quartz (SiO2) (space group P3221, trigonal), phosphorus dopant on a silicon site (P_Si), spin state with total moment 1 μB for defect charge 0 and 0 μB for defect charge -1, metastable form of the defect at charge -1 | r2SCAN + one-dimensional multiphonon theory with HSE06 coupling (remark: one charge is never the lowest (negative U); such values missed their lab check badly, and real capture can be far faster) | direct multiphonon capture cross-section at 300 K (electron capture at charge 0): 6.6e-14 cm²
β-Ga2O3 (space group C2/m, monoclinic), vacancy–vacancy complex (Va_O–Va_O), on O bonded to 3 Ga at 1.91 Å on average and O bonded to 3 Ga at 1.87 Å on average, magnetization 1 μB per cell at charge +3 and 0 μB per cell at charge +2, not the lowest-energy form at charge +3 | HSE06 + one-dimensional multiphonon theory (remark: one charge is never the lowest (negative U); the pair isn't bound at some charges; from an extrapolated curve; other routes probably dominate; such values missed their lab check badly, and real capture can be far faster) | direct multiphonon capture cross-section at 300 K (electron capture at charge +3): 2.7e-19 cm² | direct multiphonon capture cross-section at 150 K (electron capture at charge +3): 9.6e-21 cm² | direct multiphonon capture cross-section at 450 K (electron capture at charge +3): 4.3e-18 cm² | direct multiphonon capture coefficient at 300 K (electron capture at charge +3): 6e-12 cm³/s | activation energy of the capture cross-section near 300 K (electron capture at charge +3): 0.16 eV
4H-SiC (space group P63mc), vacancy of C, on the quasi-cubic site of C, net spin 1 μB at charge +1 and 0 μB at charge 0, in a metastable form at charge 0 | r2SCAN + one-dimensional multiphonon theory with HSE06 coupling (remark: a lower electronic state was found; other routes probably dominate; such values missed their lab check badly, and real capture can be far faster) | direct multiphonon capture cross-section at 300 K (electron capture at charge +1): 5.2e-17 cm²
InGaZnO4 (space group P2/m), Tc on Ga's site, with its cations ordered, net spin 2 μB at charge +2 and 3 μB at charge +1 | DD-r2SCAN + one-dimensional multiphonon theory with HSE06 coupling (remark: from an extrapolated curve; other routes probably dominate; such values missed their lab check badly, and real capture can be far faster) | direct multiphonon capture cross-section at 300 K (electron capture at charge +2): 4.1e-16 cm²